{"compound": "atomic oxygen incorporated interstitially just below the Al-terminated (110) facet of Al3Ta", "system": "1.4 O atoms/nm², most stable site up to 2.15 Å deep", "method": "RPBE on rescaled rev-vdW-DF2 geometries", "remark": "the same calculation in rev-vdW-DF2 missed its lab check on pure metals", "absorption energy E_abs (O from gaseous H2O minus H2, negative values exothermic) [eV]": 0.93, "E − E(O on surface) [eV]": 2.14}